[r²SCAN + one-dimensional multiphonon theory with HSE06 coupling] monoclinic InGaZnO₄ in P2/m, pair made of a gallium-on-zinc antisite and an oxygen vacancy, with its cations ordered, on the O site with 3 In + 1 Zn neighbours at a mean 2.12 Å, net spin 1 μB at charge +2 and 0 μB at charge +1, in a metastable form at charge +1 (remark: one charge is never the lowest (negative U); the pair isn't bound at some charges; one vibration describes it poorly; from an extrapolated curve; near or past the s-wave limit, so it only shows fast capture; such values missed their lab check badly, and real capture can be far faster): direct multiphonon electron capture cross-section at 300 K, charge state +2 = 9.1e-12 cm²
[HSE06 + one-dimensional multiphonon theory] monoclinic HfO₂ in P2₁/c, selenium dopant on an oxygen site, on the O site with 3 Hf neighbours at a mean 2.08 Å, net spin 1 μB at charge +3 and 0 μB at charge +2 (remark: it has rearranged away from the named sites; one charge is never the lowest (negative U); the host also self-traps holes; other routes probably dominate; the repulsion is overstated; such values missed their lab check badly, and real capture can be far faster): direct NMP hole capture cross section, 300 K, charge state +2 = 5.9e-23 cm², direct NMP hole capture cross section, 150 K, charge state +2 = 1.6e-24 cm², direct NMP hole capture cross section, 450 K, charge state +2 = 3e-22 cm², nonradiative hole capture coefficient at 300 K, direct multiphonon emission, for a centre initially in charge state +2 = 3.9e-16 cm³/s, local Arrhenius activation energy of the cross-section for capturing a hole at charge +2, near 300 K = 0.11 eV
[HISS + one-dimensional multiphonon theory with HSE06 coupling] β-Si₃N₄ in P6₃/m, pair made of a magnesium dopant on a silicon site and a nitrogen vacancy, on the N site with 3 Si neighbours at a mean 1.74 Å, net spin 1 μB at charge -2 and 0 μB at charge -3 (remark: the pair isn't bound at some charges; other routes probably dominate; the repulsion is overstated; such values missed their lab check badly, and real capture can be far faster): direct multiphonon electron capture cross-section at 300 K, charge state -2 = 1.8e-22 cm²
[r²SCAN + one-dimensional multiphonon theory with HSE06 coupling] 4H-SiC, boron dopant on a carbon site, on the quasi-cubic site of C, net spin 2 μB at charge +1 and 1 μB at charge 0 (remark: the carrier changes its orbital on the way; one charge would lose its carrier to a band; such values missed their lab check badly, and real capture can be far faster): direct NMP hole capture cross section, 300 K, charge state 0 = 8.1e-17 cm²
[HSE06 + one-dimensional multiphonon theory] alpha-GaN, tungsten interstitial, net spin 2 μB at charge +2 and 1 μB at charge +1, in a metastable form at charge +1 (remark: near or past the s-wave limit, so it only shows fast capture; such values missed their lab check badly, and real capture can be far faster): direct multiphonon electron capture cross-section at 300 K, charge state +2 = 7.2e-13 cm², direct multiphonon electron capture cross-section at 150 K, charge state +2 = 1.6e-12 cm², direct multiphonon electron capture cross-section at 450 K, charge state +2 = 4.3e-13 cm², electron capture coefficient C_n at 300 K by direct multiphonon capture, initial charge state +2 = 1.9e-05 cm³/s, E_σ for electron capture near 300 K, initial charge state q = +2 = -0.03 eV